Compound, Space group, Case, Theory, Remark, Result
"hydroxylated monoclinic HfO2(-111) surface (2.3 terminal OH/nm², 2.3 bridging OH/nm²)", -, "Cl atom (in C2H6ClSi; bonded to Si, and to Hf of the surface) of reacted SiMe2Cl2 (split into C2H6ClSi (on Hf and O) and Cl (on Hf)), adsorbed at an areal density of 0.76/nm²", r2SCAN+rVV10, other products may be lower, d_Cl-Si 2.15 Å; adsorbate–substrate bond distance d(Cl–Hf) 2.81 Å; vertical offset Δz from the highest non-H atom of the pre-adsorption surface 0.9 Å
interstitial O near the interface of amorphous HfO2 on amorphous In2O3, -, "2.4 Å into the amorphous HfO2 from interface 1, bonded to 1 Hf + 2 O at charge +2, bonded to 2 Hf + 2 In at charge -2", TASK, one site in one model; the defect moves or rebonds away from this site; its depth differs with its charge; the same calculation in HSE06 missed its lab check, "effective electron correlation energy, U_eff, of the defect in charge state +1 0.50 eV"
NH3-promoted aqueous hydrolysis of the Si-Si bond of SiH(SiH3)(OH)-SiH3 (Si cluster model), -, "3 added explicit waters, c(etchant) = 1 mol/L, along the associative path", ωB97M-V/SMD//B3LYP-D4, this method missed its lab check; the change with temperature is unreliable, Gibbs free energy of activation ΔG‡ at 80 °C for the greatest climb from the reactants or any previously reached minimum 62.8 kJ/mol; log10 of the pseudo-first-order Eyring rate constant per bond in s⁻¹ at 80 °C and 1 mol/L etchant 3.6
a Si dangling bond (backed by three C) near the interface of SiO2 on the polar faces of 4H-SiC, -, "0.8 Å into the 4H-SiC from interface 1, the Si face, (0001), of 4H-SiC against SiO2, total charge 0, reaction: Si• + H2 → Si-H + H", DFT-HSE06, one path at one site in one model; this method missed its lab check, total-energy change from separated reactants to separated products 0.91 eV
ScF3(100) at its fivefold site, -, "reaction Sc* + 3 F* + CH3COOH(g) → Sc vacancy + ScF2(CH3COO)(g) + HF(g) at a top Sc atom (originally bonded to 5 F), 1.62 nm² surface cell", ωB97M-V//r2SCAN+rVV10, r2SCAN+rVV10 missed its lab check on which materials etch; includes a rearrangement of the surface; the vacancy's form may be peculiar to r2SCAN+rVV10, net reaction energy per atom removed 4.99 eV
extra O atom at an interstitial site near the amorphous HfO2/amorphous In3GaZn2O8 interface, -, "host a-In3GaZn2O8, depth from interface 2: 5.4 Å, bonded neighbors: 2 O at q = +2, 2 In and 1 Zn at q = -2, Fermi level: VBM of a-In3GaZn2O8, reservoir: O2 molecules", DFT-HSE06, one site in one model; not checked against measurements, E^f (q = 0) 1.16 eV
RuO(chd) adsorbed on Ru(10-15) precovered with 11.8 O per nm², -, "1.35 nm² cell, chd: 1,3-cyclohexadiene", rev-vdW-DF2, "the layer rearranges into a higher form than its reference, and a lower one may exist; an adsorbed state may be short-lived; the search may have missed a lower arrangement of the layer", "q_ads (Bader) -0.09 e; work function change upon adsorption, ΔΦ -0.96 eV; top harmonic vibrational frequency of the adsorbed species 3119 1/cm"
tetragonal rutile SnO2, -, "S substitutional on O (SO), overall spin moment 0 μB when the defect charge is +2, 1 μB when it is +1, metastable arrangement when it is +2", HISS, one charge is never the lowest (negative U); a lower electronic state was found; one vibration describes it poorly; such values missed their lab check, "S (q = +2, from the q = +1 geometry) 42; effective phonon frequency ħΩ for charge state +2 in the +2/+1 configuration coordinate diagram 65 meV; effective phonon frequency ħΩ for charge state +1 in the +2/+1 configuration coordinate diagram 32 meV"
amorphous InGaZnO4 generated with a cooling rate of 3 K/ps, -, "O atom (bonded to 2 In and 1 Zn; 3.20 Å from the defect) at interstitial H (charge +1; as a hydroxyl; nearest metals Ga at 2.3 Å, Ga at 2.6 Å, In at 2.8 Å, Zn at 2.9 Å and In at 3.0 Å)", DFT-r2SCAN, "not checked against measurements; a learned potential made the glass; includes a lasting rearrangement of the glass; without the cell's charged background, about 0.2 eV higher per unit of positive charge; with the core hole its sign may differ", initial-state ΔBE(O 1s) vs. the O mean in the defect-free film -0.63 eV; initial-state oxygen 1s core-electron binding energy minus that of the same atom without the defect -0.14 eV
α-cristobalite SiO2(101) with 4.9 single silanols per nm², -, "band of the C-C stretch of CH2 bonded to two C (mixed with the skeletal bend at CH2 bonded to two C; C-C stretch of CH2 bonded to C and N; one mode per cell) at the reacting site after the step O-H* + SiMe3(NC4H8) → O-SiMe2(NC4H8)* + CH4, 1.6 nm² cell", DFT-PBEsol, "not checked against measurements; the product may have lower forms; rough, from few k-points", total in-plane IR intensity per cell (both components added) 9.5 km/mol
CHCHCHCC adsorbed on Al/Cu-terminated η2-CuAl(001) (axes b < c < a), -, -, rev-vdW-DF2, the surface itself rearranges, q_ads (Bader) -3.19 e; adsorption-induced work function change at a coverage of one adsorbate per 1.23 nm² -0.04 eV; top harmonic vibrational frequency of the adsorbed species 3015 1/cm
rutile TiO2, P42/mnm, "Rh on Ti's site, net spin 1 μB at charge 0 and 0 μB at charge -1", DD-r2SCAN, depends on the cell's size; such values missed their lab check, classical (Franck-Condon) emission energy for radiative electron capture at charge 0 1.51 eV; Franck-Condon photoionization energy for electron release from charge -1 2.84 eV
o-Hf0.5Zr0.5O2(100) on a-SiO2, -, "O vacancy with added F (charge +1; 0.7 Å into the orthorhombic Hf0.5Zr0.5O2 from the interface; nearest its centre are F at 0.0 Å, Zr at 2.1 Å and Hf at 2.2 Å) in a stack", PBEsol on HSE06 geometries, atoms' shifts narrowly missed their lab check; one small model of the interface; the alloy is an ordered stand-in, "defect-induced initial-state Zr 3d core-level shift for one atom 2.1 Å from the defect center 0.72 eV; defect-induced initial-state Hf 4f core-level shift for one atom 2.2 Å from the defect center 0.70 eV; defect-induced initial-state O 1s core-level shift for one atom 2.5 Å from the defect center 0.34 eV; defect-induced initial-state O 1s core-level shift for one atom 2.6 Å from the defect center 0.24 eV; mean defect-induced chemical shift of the oxygen 1s binding energy (initial state, 2 atoms at 2.7 Å from the defect centre) 0.28 eV; defect-induced O 1s core-level binding energy shift (initial-state approximation, single atom at 2.8 Å from the defect centre, lower-valued of 2 groups there) 0.17 eV"
gaseous GeH2(NMe2)2, -, name: bis(dimethylamino)germane, G0W0@ωB97X-D3(BJ)//ωB97X-D3(BJ), -, "ionization energy of occupied level 7, counted from the highest, degenerate levels grouped 13.8 eV; ionization energy of occupied level 8, counted from the highest, degenerate levels grouped 14.7 eV; ionization energy of occupied level 9, counted from the highest, degenerate levels grouped 15.1 eV; ionization energy of occupied level 10, counted from the highest, degenerate levels grouped 15.5 eV; ionization energy of occupied level 11, counted from the highest, degenerate levels grouped 15.8 eV; ionization energy of occupied level 12, counted from the highest, degenerate levels grouped 17.8 eV"
"dmap release from adsorbed Al(dmap)I2, Al(dmap)I2* → AlI2* + dmap*, on Al-terminated NiAl(100)", -, dmap: 1-dimethylamino-2-propoxide, harmonic transition-state theory on RPBE//rev-vdW-DF2, "an adsorbate has partly split; close to its periodic image, so may depend on the cell's size", "log10 kb (s⁻¹ per site, unit coverages) at 300 °C 7.7"
single-atom Ni adsorbate on free-standing puckered GeSe monolayer, -, -, DFT-HSE06, a charge is only barely stable, highest thermodynamically stable charge state 1 e; most negative stable charge state -2 e